Simulation summary

Crystal; Symmetry; Case; Functional; Remark; Result
double perovskite Ba2YBiO6 (110); -; top layer a half layer of O, then a half layer of O and Ba2YBiO2, from the bulk band edges; HSE06; -; ionization energy 7.04 eV
6H-perovskite Ba3MgSb2O9; -; Mg-on-Ba antisite (MgBa), Wyckoff 4f, x = 1/3, y = 2/3, z = 0.09; r2SCAN with HSE06 band edges; -; "unpaired electrons (charge +1) 1; unpaired electrons (charge 0) 0.00; unpaired electrons (charge -2) 0.00"
InGeS3; P-31m, trigonal; substitutional N impurity at the S site (NS), at the allowed chemical potentials that minimize its formation energy; r2SCAN+rVV10 with HSE06 band edges; -; "formation energy with Fermi level at valence band top (charge +1) 2.17 eV; formation energy with Fermi level at valence band top (charge 0) 2.84 eV; formation energy with Fermi level at valence band top (charge -1) 3.81 eV"
Sr4HfO6 (10-11); R-3c, rhombohedral; top layer Sr, then O, from the bulk band edges; r²SCAN; -; electron affinity 0.09 eV
wolframite InTaO4; P2/c, monoclinic; -; r²SCAN; -; "energy above hull 0.0 meV/atom; cohesive energy 6.25 eV/atom; density 8.23 g/cm³; formation energy with spin-orbit coupling -2.628 eV/atom"
La4MgCo (110); F-43m, cubic; top layer La6Mg2Co2, then Mg and, on the other side, top layer Mg, then 5 La; r²SCAN; -; "mean surface energy 0.78 J/m²; mean tensile surface stress averaged over directions 0.4 N/m"
olivine-type Mg2SiS4; -; Mg-on-Si antisite (MgSi); r2SCAN with HSE06 band edges; further charges may be stable; "zero phonon line (electron capture at charge -1) 2.62 eV; relaxation energy (electron capture at charge -1) 0.56 eV; mean phonon energy (electron capture at charge -1) 34 meV; lower bound on the Huang Rhys factor (electron capture at charge -1) 16.4; classical barrier to nonradiative capture (electron capture at charge -1) 1.88 eV; emission peak if radiative (electron capture at charge -1) 2.06 eV"
Mn0.5Co0.5B; Pnma, orthorhombic; randomly mixed alloy; r²SCAN; -; "mean sizes of spin moments in atomic spheres (Co) 0.46 μB; mean sizes of spin moments in atomic spheres (Mn) 2.06 μB; mean sizes of spin moments in atomic spheres (B) 0.06 μB"
HgCdO2; R-3m, rhombohedral; substitutional Er impurity at the Hg site (ErHg); HSE06; 4f levels left out; "transition level above valence band (+1/0) 1.20 eV; transition level below conduction band (+1/0) 0.72 eV"
NiFe5O8 (01-12); R-3m, rhombohedral; top layer Fe, then NiFeO4; r²SCAN; -; work function 3.90 eV
NdBi2O4Br; P4/mmm; O vacancy; r2SCAN with HSE06 band edges; "further charges may be stable; 4f levels left out"; "transition level above valence band (+2/+1) 2.12 eV; transition level below conduction band (+2/+1) 0.02 eV; transition level above valence band (+1/0) 2.13 eV; transition level below conduction band (+1/0) 0.01 eV"
GaN; -; B–F defect pair (B(Ga)–F(i)); r²SCAN; "B_Ga–F_i(+1) can rearrange into a lower defect; B_Ga–F_i can rearrange into a lower defect; the host may rearrange around B_Ga–F_i(+1)"; transition level above valence band (+1/0) 0.36 eV
Li2SnF6 (110); P42/mnm, tetragonal; top layer F (out of 3 F), then 2 F (out of 3 F) and Li4Sn2F6; r²SCAN; -; "filled surface states above valence top 0.65 eV; tensile surface stress averaged over directions 0.3 N/m"
Rh2MoO6 (001); P42/mnm, tetragonal; top layer Rh, then 2 O; r²SCAN; -; surface energy 1.60 J/m²
K3VO3S; P21/m, monoclinic; substitutional Si impurity at the vanadium site (Si(V)); r2SCAN with HSE06 band edges; -; "transition level above valence band (0/-1) 1.10 eV; transition level below conduction band (0/-1) 3.24 eV"
TiPdSi (001); Pnma, orthorhombic; top layer Ti, then Si; r²SCAN; -; work function 3.96 eV
TiSe2; P63mc, hexagonal; -; r2SCAN+rVV10; -; "layer thickness between outermost nuclei 3.05 Å; layer strain when freed 0.0 %; layer spacing in the crystal 6.20 Å; shortest contact between layers 3.76 Å"
TaVO5; C2/c, monoclinic; randomly mixed alloy; HSE06; -; calculated band gap 3.05 eV
LaTa3O9; Pnma, orthorhombic; -; r²SCAN; -; cohesive energy with spin-orbit coupling 7.30 eV/atom
BaAgScTe2Se; Cmcm; Te vacancy; HSE06; "further charges may be stable; By its imaginary polar vibration the perfect crystal would distort at 0 K, and these numbers are for the undistorted form"; "transition level above valence band (+2/0) 0.71 eV; transition level below conduction band (+2/0) 0.53 eV"
La2GeAt2; P-3m1, trigonal; -; r2SCAN+rVV10; -; volume 39.0 Å³ per atom
La2SiO4Se; Pbcm, orthorhombic; substitutional P impurity at the Si site (PSi); r2SCAN with HSE06 band edges; -; "transition level above valence band (+1/-1) 2.41 eV; transition level below conduction band (+1/-1) 1.34 eV"
Y7Ru2Te2 (011); Imm2, orthorhombic; top layer Y, then Y and Te; r²SCAN; -; work function 2.85 eV
Cu2GaF6; Pnnm; (100) surface, ending in 2 F over F; r²SCAN; -; surface energy 0.27 J/m²
Na2S2O7 (001); P-1, triclinic; top layer O, then 2 O; r²SCAN; -; "filled surface states above valence top 0.19 eV; tensile surface stress averaged over directions 0.5 N/m"
InGa4Sb5; R3m, rhombohedral; neutral In monovacancy (VIn), at the In-rich extreme; r2SCAN+rVV10; -; unrelaxed formation energy 2.81 eV
LaRhAsN (102); P4/nmm, tetragonal; top layer a half layer of N, then Rh; r²SCAN; -; work function 3.79 eV
PdSeO3; P21/m, monoclinic; O monovacancy (VO), 4f site at (0.3, 0.54, 0.29); r2SCAN+rVV10 with HSE06 band edges; -; "transition level above valence band (0/-1) 2.36 eV; transition level below conduction band (0/-1) 0.48 eV"
beta-Ti3Au (110); -; top layer Au, then Ti; r²SCAN; -; work function 4.13 eV
Ba3SiS5 (011); Pnma, orthorhombic; top layer S, then Ba; r2SCAN+rVV10; -; tensile surface stress averaged over directions 0.3 N/m
Sr2Bi2O2Se3; C2/m, monoclinic; substitutional La impurity at the Sr site (LaSr), at the allowed chemical potentials that minimize its formation energy; r2SCAN with HSE06 band edges; -; "formation energy with Fermi level at valence band top (charge +1) -0.61 eV; formation energy with Fermi level at valence band top (charge 0) 1.06 eV; formation energy with Fermi level at valence band top (charge -1) 2.44 eV"
FeAl2O4; I41/amd; (001) surface, ending in half a plane of Fe over 2 O, from the bulk band edges; r2SCAN+U; -; electron affinity 1.52 eV